{"compound": "Mg₄N₂ClI", "space_group": "No. 166", "method": "r²SCAN", "mh* (harmonic average over directions) [m0]": 0.366}
{"compound": "BaRaSe₂", "space_group": "No. 59", "system": "2/2 SL", "method": "r²SCAN", "mh* (harmonic average over directions) [m0]": 0.530}
{"compound": "Mg₃CdO₄", "space_group": "No. 65", "method": "r2SCAN+rVV10", "remark": "doubtful", "mh* (harmonic average over directions) [m0]": 1.358}
{"compound": "Gd₆TeO₁₂", "space_group": "No. 148", "method": "HSEsol", "mh* (harmonic average over directions) [m0]": 1.722, "G_Hill [GPa]": 73.81, "isotropic Young's modulus in the Voigt–Reuss–Hill (VRH) scheme [GPa]": 191.4, "C11 [GPa]": 253.4, "C12 [GPa]": 121.3, "C13 [GPa]": 98.67}
{"compound": "wurtz-stannite Ag₂ZnSiS₄", "method": "PBEsol", "mh* (harmonic average over directions) [m0]": 1.087, "G_Hill [GPa]": 22.32, "isotropic Young's modulus in the Voigt–Reuss–Hill (VRH) scheme [GPa]": 60.62, "Poisson's ratio (Hill)": 0.358, "longitudinal wave speed cL in a polycrystal [km s⁻¹]": 4.732}
{"compound": "Zr3TiN4O2", "space_group": "Cm", "method": "r2SCAN+rVV10", "remark": "doubtful", "mh* (harmonic average over directions) [m0]": 1.580}
{"compound": "Ba2TiPdO6", "space_group": "Fm-3m", "method": "BEEF-vdW", "remark": "doubtful", "mh* (harmonic average over directions) [m0]": 3.150}
{"compound": "CsBiIn₂Br₆", "space_group": "No. 146", "method": "r2SCAN+SOC", "mh* (harmonic average over directions) [m0]": 0.840}
{"compound": "Ba₄SrTe₅", "space_group": "No. 166", "method": "MS-PBEl", "mh* (harmonic average over directions) [m0]": 0.443}
{"compound": "Sn₄S₅O", "space_group": "No. 8", "method": "rVV10", "mh* (harmonic average over directions) [m0]": 1.189, "frequency of the highest optical mode at Γ in the computed cell [cm⁻¹]": 474.7}
{"compound": "K₂AcSbTe₄", "space_group": "No. 10", "method": "mBEEF", "mh* (harmonic average over directions) [m0]": 0.707}
{"compound": "Ba2CdH6", "space_group": "Fm-3m", "method": "PBEsol+D3(BJ)", "mh* (harmonic average over directions) [m0]": 0.276, "G_Hill [GPa]": 28.94, "isotropic Young's modulus in the Voigt–Reuss–Hill (VRH) scheme [GPa]": 70.87, "C11 [GPa]": 78.93, "C12 [GPa]": 24.81}
{"compound": "Li₄PbSb₂", "space_group": "No. 166", "method": "PBEsol", "mh* (harmonic average over directions) [m0]": 0.379, "G_Hill [GPa]": 22.08, "isotropic Young's modulus in the Voigt–Reuss–Hill (VRH) scheme [GPa]": 54.52, "C11 [GPa]": 70.55, "C12 [GPa]": 11.28}
{"compound": "ScBr2I", "space_group": "C2/m", "method": "LDA", "mh* (harmonic average over directions) [m0]": 0.654}
{"compound": "Ga₃AlP₂Sb₂", "space_group": "No. 160", "method": "HSE06", "remark": "doubtful: the gap is so narrow that the bands may be inverted", "mh* (harmonic average over directions) [m0]": 0.164}
{"compound": "Pb₂Hg₂Se₃Te", "space_group": "No. 156", "method": "r2SCAN+rVV10", "mh* (harmonic average over directions) [m0]": 0.523}
{"compound": "KScHf₂O₆", "space_group": "No. 44", "method": "PBEsol", "mh* (harmonic average over directions) [m0]": 1.073}
{"compound": "Cs3Ag2Cl2Br3", "space_group": "I4/mmm", "method": "PBEsol", "mh* (harmonic average over directions) [m0]": 1.335, "C11 [GPa]": 23.34, "C12 [GPa]": 24.89, "C13 [GPa]": 9.83, "C33 [GPa]": 30.46, "C44 [GPa]": 2.74}
{"compound": "HgZnS2", "space_group": "Cm", "method": "PBEsol", "mh* (harmonic average over directions) [m0]": 0.179, "G_Hill [GPa]": 23.62, "isotropic Young's modulus in the Voigt–Reuss–Hill (VRH) scheme [GPa]": 63.56, "Poisson's ratio (Hill)": 0.346, "longitudinal wave speed cL in a polycrystal [km s⁻¹]": 4.010}
{"compound": "InGa3As2Sb2", "space_group": "Pm", "method": "LMBJ", "mh* (harmonic average over directions) [m0]": 0.132}
{"compound": "ZnInAlSeTe₃", "space_group": "No. 1", "method": "r²SCAN", "mh* (harmonic average over directions) [m0]": 0.329}
{"compound": "Ca₃PIBr₂", "space_group": "No. 123", "method": "optB88-vdW", "mh* (harmonic average over directions) [m0]": 0.384}
{"compound": "In₂Al₃As₅", "space_group": "No. 160", "method": "r²SCAN", "mh* (harmonic average over directions) [m0]": 0.199}
{"compound": "Zr₂N₂O", "space_group": "No. 139", "method": "LAK", "remark": "doubtful", "mh* (harmonic average over directions) [m0]": 0.772}
{"compound": "LaLuNSeF", "space_group": "No. 12", "method": "r²SCAN", "remark": "doubtful", "mh* (harmonic average over directions) [m0]": 2.230}
{"compound": "K₂AgLiTeSe", "space_group": "No. 24", "method": "PBEsol", "remark": "doubtful", "mh* (harmonic average over directions) [m0]": 0.417}
{"compound": "Sn₂GeSiO₈", "space_group": "No. 65", "method": "r²SCAN", "mh* (harmonic average over directions) [m0]": 1.396, "G_Hill [GPa]": 127.9, "isotropic Young's modulus in the Voigt–Reuss–Hill (VRH) scheme [GPa]": 326.6, "Poisson's ratio (Hill)": 0.277, "longitudinal wave speed cL in a polycrystal [km s⁻¹]": 8.131}
{"compound": "LuInV₂O₈", "space_group": "No. 82", "method": "PBEsol+U", "remark": "doubtful", "mh* (harmonic average over directions) [m0]": 2.268}
{"compound": "AgGa₃As₂Se₂", "space_group": "No. 115", "method": "MS0", "mh* (harmonic average over directions) [m0]": 0.111}
{"compound": "Cd₃HgZn₂Te₆", "space_group": "No. 156", "method": "r²SCAN", "mh* (harmonic average over directions) [m0]": 0.203}
{"compound": "KLaGe2O6", "space_group": "Imm2", "method": "PBEsol+U", "remark": "doubtful", "mh* (harmonic average over directions) [m0]": 1.204}
{"compound": "Ga₄AlP₂BiSb₂", "space_group": "No. 8", "method": "HSE12s", "mh* (harmonic average over directions) [m0]": 0.123, "mixing enthalpy with respect to Cm Ga₄AlP₂Sb₃ and Cm Ga₄AlP₂Bi₃ [meV/atom]": 3.355}